First-principles data

| Formula | Symmetry | System | experiment | Method | Remark | Result |
|---|---|---|---|---|---|---|
| NbWSe4 | Cm | on the lattice of NbWTe4 | - | rVV10 | - | DOS within ~0.2 eV of EF 0.598 states/eV per atom |
| hexagonal GaSe | No. 194 | - | - | HSE06+D3(BJ) | - | DOS within ~0.2 eV of EF 0.290 states/eV per atom; average electron speed at the Fermi level 8.613 10⁵ m/s |
| orthorhombic YIr2B2 | No. 70 | - | - | DFT-PBEsol | - | DOS within ~0.2 eV of EF 0.469 states/eV per atom |
| SiGe4C | P3m1 | at 3 GPa | - | vdW-DF3-opt2 | - | DOS within ~0.2 eV of EF 0.090 states/eV per atom |
| cubic Mg2Sc6N | No. 225 | - | - | DFT-PBEsol | doubtful: the average over energy may be far from the value at the Fermi level itself, and can even change the other way | DOS within ~0.2 eV of EF 1.130 states/eV per atom |
| tetragonal Ba2Y2LiAg3 | No. 107 | - | - | HISS | - | DOS within ~0.2 eV of EF 0.768 states/eV per atom |
| trigonal AgPd | No. 156 | - | - | WC | - | DOS within ~0.2 eV of EF 0.783 states/eV per atom; average electron speed at the Fermi level 4.112 10⁵ m/s |
| rhombohedral Y2Au3Zn | No. 166 | - | - | DFT-r2SCAN | - | DOS within ~0.2 eV of EF 0.605 states/eV per atom; Drude plasma energy ħω_p averaged over directions 4.989 eV; ωp (basal plane) 4.823 eV; Drude plasma energy ħω_p along the c axis 5.304 eV; ρ × λ (directional average) 11.57 10⁻¹⁶ Ω m²; basal-plane resistivity scaling figure of merit (ρ0λ) 11.97 10⁻¹⁶ Ω m² |
| cubic PdSn2 | No. 225 | -3% uniaxial strain parallel to [001] | - | DFT-PBEsol | - | DOS within ~0.2 eV of EF 0.381 states/eV per atom; average electron speed at the Fermi level 9.481 10⁵ m/s; uniaxial stress (tension positive) -1.842 GPa |
| tetragonal PdCuAl2 | No. 123 | - | - | r2SCAN+D3(BJ)-ATM | - | DOS within ~0.2 eV of EF 0.188 states/eV per atom; average electron speed at the Fermi level 11.96 10⁵ m/s |
| orthorhombic Zr3HfN2 | No. 38 | at the lattice parameters of Zr3TiN2 | - | TPSS | - | DOS within ~0.2 eV of EF 0.484 states/eV per atom |
| hexagonal Hf4InGaO2 | No. 187 | - | - | r2SCAN+D3(BJ) | - | DOS within ~0.2 eV of EF 0.525 states/eV per atom |
| TaW4 | I4/mmm | - | - | DFT-HSE06 | - | DOS within ~0.2 eV of EF 0.277 states/eV per atom |
| tetragonal RuIn2 | No. 123 | - | - | DFT-HSE06 | - | DOS within ~0.2 eV of EF 0.332 states/eV per atom; average electron speed at the Fermi level 9.605 10⁵ m/s |
| trigonal Ga3PSb2 | No. 156 | pressure: 2 GPa | - | WC | - | DOS within ~0.2 eV of EF 0.043 states/eV per atom |
| Au | Fm-3m | +3% uniaxial strain along [110] | unstrained Au (Fm-3m): plasma energy = 9.06 eV (Drude fit to measured dielectric function) | AM05 | - | DOS within ~0.2 eV of EF 0.283 states/eV per atom; average electron speed at the Fermi level 13.42 10⁵ m/s; Drude plasma energy ħω_p averaged over directions 8.956 eV; ρ × λ (directional average) 8.351 10⁻¹⁶ Ω m²; uniaxial stress (tension positive) 2.341 GPa |